orthorhombic tridymite (silicon(IV) oxide) (C222₁), (110) slab, 4.4 Å thick film / SevenNet-0 (machine-learned potential) / E_surf 0.54 J/m2 [lab value: SiO2 (amorphous): mean surface energy = 0.26 J/m² (296 K, total surface energy, anhydrous, heat of solution)]
rock-salt CaSe (Fm-3m), (001) surface, 8.9 Å film / SevenNet-l3i5 (machine-learned potential) / E_surf 0.35 J/m2
MgCuSn (F-43m), (110) surface, 4.4 Å film / GGA-PBEsol / E_surf 0.96 J/m2
ordered Sn₀.₅Si₀.₅O₂ (Pmn2₁), (100) slab, 7.4 Å thick film / r²SCAN / E_surf 1.68 J/m2
pyrite-type osmium(IV) sulfide, (001) slab, 11.2 Å thick film / MACE-MPA-0 (machine-learned potential) / E_surf 1.32 J/m2
zinc-blende iron mononitride, (110) slab, 10.5 Å thick film / WC (remark: doubtful: it includes the strain energy of another functional's geometry) / E_surf 1.72 J/m2
IrPtGe₂ (Pmn2₁), (100) slab, 3.7 Å thick film / SevenNet-0 (machine-learned potential) / E_surf 0.93 J/m2
B2 ScRu (Pm-3m), (110) surface, 13.6 Å film / GGA-PBE / E_surf 1.82 J/m2